formula; symmetry; observed; theory; remark; mass per unit volume [g cm⁻³]
body-centered cubic Al; -; Al (fcc, Fm-3m): density = 2.7 g/cm³; DFT-r2SCAN; elastically unstable; 2.76
Cs2LiMn(CN)6; Fm-3m, No. 225; -; DFT-r2SCAN; -; 2.68
LiNb3O8 (lithium niobium oxide); Cmcm, No. 63; -; DFT-r2SCAN; elastically unstable; 3.96
Sr2Cr2OSe2F2; I4/mmm; -; DFT-r2SCAN; -; 5.18
La5MgAl3; P63/mcm; -; DFT-r2SCAN; -; 4.98
CoNiPt6; P4/mmm; -; DFT-r2SCAN; -; 18.6
CaYCuS3 (calcium yttrium copper sulfide); Cmcm, No. 63; -; DFT-r2SCAN; elastically unstable; 3.87
Y2IrPd intermetallic; P4/mmm, No. 123; -; DFT-r2SCAN; elastically unstable; 9.55
Sr4BiO(PO4)3; P21/m; -; DFT-r2SCAN; -; 4.79
Ba2Nb6O15(TeO3)2; C2/m, No. 12; -; DFT-r2SCAN; -; 5.16
SrPtF5 (strontium platinum fluoride); C2/c, No. 15; -; DFT-r2SCAN; -; 5.16
MgCrO(PO4); C2/c, No. 15; -; r2SCAN+U; -; 3.48
TiNiPt6 intermetallic; P4/mmm, No. 123; -; DFT-r2SCAN; -; 18
GaSi2Te6; C2/c, No. 15; -; r2SCAN+rVV10; -; 5.06
Sr5Ca4Mg intermetallic; P4/mmm, No. 123; -; DFT-r2SCAN; -; 2.19
Ni7Pt5 intermetallic; Pmmm, No. 47; -; DFT-r2SCAN; -; 15